Computed values

Compound & Symmetry & Method & VB1–VB2 splitting [eV] \\
\hline
triclinic C$_{15}$H$_{14}$BrNO$_2$ & P$\bar{1}$ & r2SCAN+rVV10 & 0.08 \\
orthorhombic Ba$_2$InS$_5$Tb & Cmc2$_1$ & r2SCAN+rVV10 & 0.00 \\
monoclinic F$_6$RbScTl$_2$ & P2$_1$/c & r²SCAN & 0.00 \\
cubic AsBrCs$_6$O$_5$ & F$\bar{4}$3m & r2SCAN+rVV10 & 0.00 \\
C2H8AgAsF6N2 & Pnma & r2SCAN+rVV10 & 0.00 \\
monoclinic GeS$_3$Sr & C2/m & r2SCAN+rVV10 & 0.51 \\
triclinic C$_{30}$H$_{44}$P$_2$PtS$_2$ & P$\bar{1}$ & r2SCAN+rVV10 & 0.15 \\
tetragonal Cl$_2$F$_4$Rb$_2$Te & I4/mmm & r2SCAN+rVV10 & 1.83 \\
monoclinic ordered Mg$_{1.5}$Zn$_{1.5}$As$_2$ & Cm & r²SCAN & 0.03 \\
tetragonal AgF$_{11}$Sb$_2$ & I4/mcm & r²SCAN & 0.00 \\
triclinic C$_{11}$H$_9$AgClN$_3$S & P$\bar{1}$ & r2SCAN+rVV10 & 0.17 \\
orthorhombic ClCuHgSe & Pbam & r²SCAN & 0.03 \\
triclinic C$_{15}$H$_{15}$N$_5$O$_4$ & P$\bar{1}$ & r2SCAN+rVV10 & 0.00 \\
triclinic C$_{13}$H$_{14}$AgClN$_2$O$_4$S$_2$ & P$\bar{1}$ & r2SCAN+rVV10 & 0.05 \\
CsLuF4 & Cmcm & r²SCAN & 0.00 \\
orthorhombic MgP$_{14}$Sn & Pnma & r²SCAN & 0.00 \\